Calculated properties

RPBE against the same mixture run on AcAlO3 (Pm-3m), compare: mixture finished: RPBE formation energy with respect to the mixture of competing phases = -30 meV/atom
RPBE against the same mixture run on ZrFeAs (P-62m), compare: mixture finished: RPBE formation energy with respect to the mixture of competing phases = 31 meV/atom
RPBE against the same mixture run on CaMg2Al20 (P4/nmm), compare: mixture finished: RPBE formation energy with respect to the mixture of competing phases = 23 meV/atom
RPBE against the same mixture run on Lu4Pd3 (I4/mmm), compare: mixture finished: RPBE formation energy with respect to the mixture of competing phases = 36 meV/atom
RPBE against the same mixture run on BaBeSi (P63/mmc), compare: mixture finished: RPBE formation energy with respect to the mixture of competing phases = 127 meV/atom
RPBE against the same mixture run on CaNi4Ga2 (P42/mnm), compare: mixture finished: RPBE formation energy with respect to the mixture of competing phases = 48 meV/atom
RPBE against the same mixture run on ZrTi2Ga (Cmcm), compare: mixture finished: RPBE formation energy with respect to the mixture of competing phases = 13 meV/atom
RPBE against the same mixture run on Ni2Sb (Pnma), compare: mixture finished: RPBE formation energy with respect to the mixture of competing phases = 107 meV/atom
RPBE against the same mixture run on K3Bi4Te8 (P-3m1), compare: mixture finished: RPBE formation energy with respect to the mixture of competing phases = 50 meV/atom
RPBE against the same mixture run on LiAl(CO3)2 (R-3), compare: mixture finished: RPBE formation energy with respect to the mixture of competing phases = 67 meV/atom
RPBE against the same mixture run on Dy5Pd2Bi (I4/mcm), compare: mixture finished: RPBE formation energy with respect to the mixture of competing phases = 0.0 meV/atom
RPBE against the same mixture run on PdAl12 (Cmmm), compare: mixture finished: RPBE formation energy with respect to the mixture of competing phases = 32 meV/atom
RPBE against the same mixture run on Pt3P2 (Ibam), compare: mixture finished: RPBE formation energy with respect to the mixture of competing phases = 99 meV/atom
RPBE against the same mixture run on Sr3PO4N (Fmm2), compare: mixture finished: RPBE formation energy with respect to the mixture of competing phases = 35 meV/atom
RPBE against the same mixture run on KVO3·H2O (Pna21), compare: mixture finished: RPBE formation energy with respect to the mixture of competing phases = 39 meV/atom